Calculated properties

When Lu3CrPbO8 (Cmcm) is calculated with PBE+U, the net magnetic moment is 0.08 μB/atom.
We ran r²SCAN on FeTlOF₃ (P2₁) and found that its net magnetic moment is 0.00 μB/atom.
We ran GGA-PBEsol on HfZrVN₃ (P3̄m1) and found that its net magnetic moment is 0.11 μB/atom.
When FePt (R3̄m) is calculated with r²SCAN, the net magnetic moment is 1.66 μB/atom. As measured, FePt (L1_0, P4/mmm) has a saturation moment per atom of 1.7 μB (approximate value, magnetometry).
When M′-type NdTaO₄ (+2% biaxial strain in (010), no Poisson relaxation) is calculated with GGA-PBEsol, the net magnetic moment is 0.50 μB/atom.
We ran GGA-PBEsol on Lu₂VCrO₆ (P4/mmm) and found that its net magnetic moment is 0.42 μB/atom.
We ran optB88-vdW on VW₂NbS₈ (Pmm2) (+1.6% (010) biaxial strain) and found that its net magnetic moment is 0.08 μB/atom.
When Mn₂PBr (P3m1) is calculated with LDA, the net magnetic moment is 0.05 μB/atom.